When ScInAlGaO6 (space group R3) is calculated with PBE, the energy of mixing from ScInAl2O6 and ScInGa2O6 in the R3 structure is 1.743 meV/atom. When Sc2In2AlGa3O12 (space group R3) is calculated with revTPSS (remark: doubtful: it includes the strain energy of another functional's geometry), the energy of mixing from ScInAl2O6 and ScInGa2O6 in the R3 structure is 5.439 meV/atom.